cyclo[C(CH2CH3)(SiCl3)CHCHCHCH]* decomposition to (EtCp)* and SiCl3* over Ni-terminated δ-Ni2Si(100) (indexed with b < a < c) by harmonic transition-state theory on rev-vdW-DF2 (remark: this method missed its lab check on barriers; only an estimate, as no saddle converged) => log10 of the forward rate constant in s⁻¹ at 200 °C -3.2, log10 of the forward rate constant in s⁻¹ at 300 °C -0.1, log10 of the forward rate constant in s⁻¹ at 400 °C 2.1, log10 of the reverse rate constant in s⁻¹ at 300 °C, per site at unit coverages -12.0, log₁₀ of the surface reaction probability per collision from the gas phase at 300 °C -2.1
the reaction Al(acac)Cl2* → Al(acac)Cl* + Cl* on Al/Sc-terminated Al3Sc(111), acac: acetylacetonate by harmonic transition-state theory on optB88-vdW//rev-vdW-DF2 (remark: the same calculation in rev-vdW-DF2 missed its lab check on barriers) => log10 of the forward rate constant in s⁻¹ at 200 °C 9.2, log10 of the forward rate constant in s⁻¹ at 300 °C 9.9, log10 of the forward rate constant in s⁻¹ at 400 °C 10.4, log10 of the reverse rate constant in s⁻¹ at 300 °C, per site at unit coverages 11.5, log₁₀ of the surface reaction probability per collision from the gas phase at 300 °C 0.0